{"formula": "C2H12F6N2O6P2U2", "sg": "P-1, #2", "xc": "HSE", "calculated electronic band gap [eV]": 3.38}
{"formula": "FeMn3V4", "sg": "Pmmm, #47", "xc": "r²SCAN", "absorptive part of the interband relative permittivity at 0.5 eV": 38, "absorptive part of the interband relative permittivity at 0.75 eV": 32, "absorptive part of the interband relative permittivity at 1 eV": 28, "absorptive part of the interband relative permittivity at 1.25 eV": 20, "absorptive part of the interband relative permittivity at 1.5 eV": 19, "absorptive part of the interband relative permittivity at 2 eV": 19}
{"formula": "AgGa2Y2", "sg": "C2/m, #12", "xc": "r²SCAN", "ρλ figure of merit along the worst transport axis [×10⁻¹⁶ Ω m²]": 46.9}
{"formula": "BiK4O8Sc3", "sg": "R-3m, #166", "xc": "r²SCAN", "cell volume per atom [Å3/atom]": 14.6}
{"formula": "Na2O8P2Th", "sg": "C2/c, #15", "xc": "r²SCAN", "remark": "elastically unstable", "volumetric mass density [g/cm³]": 4.79}
{"formula": "K2PbNpCl8", "sg": "P2/m", "xc": "r2SCAN+U", "magnetization M [Bohr magnetons per atom]": 0.25}
{"formula": "Cr8Cu3NiSe16", "sg": "R3m, #160", "xc": "r²SCAN", "cell volume per atom [Å3/atom]": 19.9}
{"formula": "Al2CuFe", "sg": "Fm-3m, #225", "xc": "r²SCAN", "formation energy [eV atom⁻¹]": -0.23}
{"formula": "AgCa2La", "sg": "P4mm, #99", "xc": "r²SCAN", "electric field gradient (EFG) Vzz at lanthanum nuclei [×10²¹ V/m²]": 2.67, "η of the EFG at La": 0.62, "absolute value of eQV_zz/h at the lanthanum nucleus [MHz]": 13.3, "position of the highest-frequency peak in the lanthanum NQR spectrum [MHz]": 2.74, "electric field gradient (EFG) Vzz at silver nuclei [×10²¹ V/m²]": -1.13, "η of the EFG at Ag": 0.76}
{"formula": "MoPd12Sn3", "sg": "P4/mmm, #123", "xc": "r²SCAN", "electric field gradient (EFG) Vzz at molybdenum nuclei [×10²¹ V/m²]": -0.91, "η of the EFG at Mo": 0.00, "absolute value of eQV_zz/h at the molybdenum nucleus [MHz]": 0.484, "position of the highest-frequency peak in the molybdenum NQR spectrum [MHz]": 0.145}
{"formula": "AlAu4Sn3Sr2", "sg": "P-4m2, #115", "xc": "r²SCAN", "electronic density of states N(EF) with SO coupling [per eV per atom]": 0.37}
{"formula": "BiCl8Co2Cs", "sg": "R-3, #148", "xc": "r2SCAN+U+rVV10", "energy separation to the next valence band of the same spin [eV]": 0.00}